Calculated properties

MgCdSSe [Cm], neutral Mg vacancy (next to 3 S and 1 Se), 36-atom host supercell, chemical potentials taken from the elemental phases
functional: r²SCAN
formation energy: 6.17 eV

BaSn2O3 [Pca2_1], neutral Sn vacancy (site 2 of 2), 24-atom host supercell, chemical potentials taken from the elemental phases
functional: WC
remark: doubtful: it includes the strain energy of another functional's geometry
formation energy: 2.26 eV

Ti3V3C5N [P4/mmm], neutral V vacancy (next to 6 C), 48-atom cell, from the pure elements
functional: r²SCAN
remark: doubtful: the cell's symmetry or starting geometry may have kept it from a lower structure
formation energy: 5.86 eV

InGa3Al3Sb7 [P1], neutral Al vacancy (site 3 of 3), 28-atom host supercell, chemical potentials taken from the elemental phases
functional: MACE-MPA-0+D3(BJ) (machine-learned potential)
formation energy: 1.40 eV

LuPtAl [Pnma], neutral Lu vacancy, 24-atom host supercell, chemical potentials taken from the elemental phases
functional: HSE06
remark: doubtful: it includes the strain energy of another functional's geometry
formation energy: 3.41 eV

ZrOsAs [P31m], neutral C in an interstitial position, 27-atom host supercell, chemical potentials taken from the elemental phases
functional: HSE06
remark: doubtful: it includes the strain energy of another functional's geometry
formation energy: 0.81 eV

NaBa4CuC2O10 [I-42m], neutral O vacancy (site 1 of 3), 36-atom cell, from the pure elements
functional: rev-vdW-DF2
remark: doubtful: it includes the strain energy of another functional's geometry
formation energy: 4.88 eV

CoPdZn6 [P4/mmm], neutral Co vacancy, 32-atom cell, from the pure elements
functional: HSE06
remark: doubtful: it includes the strain energy of another functional's geometry
formation energy: -0.56 eV